TASK predicts that extra O atom at an interstitial site near the amorphous HfO2/amorphous Al2O3 interface (1.5 Å into the amorphous Al2O3 from interface 1, bonded to 2 O at charge +2, bonded to 2 Al + 1 Hf at charge -2) (remark: one site in one model; a metastable level in HSE06; not converged with the cell's size; the same calculation in HSE06 missed its lab check) has a transition level above valence band of amorphous HfO2 (0/-1) of 1.72 eV.